Computed values

clean Cu(111) surface, surface Cu atom (bonded to 9 Cu, and to N of the adsorbate; 0.2 Å above the adsorbate-free surface's top heavy atom; one of 2 alike) beside the adsorbed product of the step SiMe3(NMe2) → SiMe3* + NMe2*, coverage 1.14 per nm² by RPBE ΔSCF on r2SCAN+rVV10 geometries (remark: its lab check passed, but had no case like this; the product may have lower forms) → Cu 2p3/2 BE (vs. EF, one-point calibration to experiment) 932.48 eV, Cu 2p3/2 relative binding energy (substrate line set to zero) -0.33 eV